Calculated properties

a parallel bilayer of MgBr2 on GaSe in AbbA AbC stacking, sites lettered from the bottom, anions in capitals, strained to a common lattice by r2SCAN+rVV10 (remark: not checked against measurements) → energy relative to AbbA BcA stacking 55.82 meV per unit cell, interlayer spacing between the facing atomic planes 3.933 Å, electrostatic potential step (vacuum above minus below) 33.2 mV
bilayer of SnSSe (Se-Sn-S from the bottom) on GaSe in AbbA AbC stacking, stacking listed bottom to top, anions in uppercase, layers strained to a common in-plane lattice constant by r2SCAN+rVV10 (remark: not checked against measurements) → energy relative to AbbA BcA stacking 68.93 meV per unit cell, interlayer spacing between the facing atomic planes 3.900 Å, electrostatic potential step (vacuum above minus below) -341.0 mV
bilayer of HfSSe (Se-Hf-S from the bottom) on GaSe with its upper layer shifted 5/12 of the cell's long diagonal from AbbA AbC stacking, letters read from the bottom, capitals for anions, all layers strained to one lattice, AbbA BcA stacking at 1/3 by r2SCAN+rVV10 (remark: not checked against measurements) → energy relative to AbbA BcA stacking 9.17 meV per unit cell, interlayer spacing between the facing atomic planes 3.290 Å, electrostatic potential step (vacuum above minus below) 8.8 mV
a bilayer of ZrSSe (Se-Zr-S from the bottom) on GaSe midway between AbbA BcA and AbbA CaB stacking, sites lettered from the bottom, anions in capitals, strained to a common lattice by HSE06-D3(BJ) on r2SCAN+rVV10 geometries (remark: not checked against measurements; sensitive to the layer spacing, which this method didn't relax) → energy relative to AbbA BcA stacking 29.51 meV per unit cell
parallel bilayer of CdI2-type ZnBr2 on GaSe midway between AbbA BcA and AbbA CaB stacking, stacking listed bottom to top, anions in uppercase, layers strained to a common in-plane lattice constant by HSE06-D3(BJ) on r2SCAN+rVV10 geometries (remark: not checked against measurements; sensitive to the layer spacing, which this method didn't relax) → energy relative to AbbA BcA stacking 16.17 meV per unit cell
bilayer of PtSSe (Se-Pt-S from the bottom) on GaS in AbbA AbC stacking, stacking listed bottom to top, anions in uppercase, layers strained to a common in-plane lattice constant by rev-vdW-DF2 (remark: not checked against measurements; sensitive to the choice of valence shells) → energy relative to AbbA BcA stacking 65.50 meV per unit cell, interlayer spacing between the facing atomic planes 3.785 Å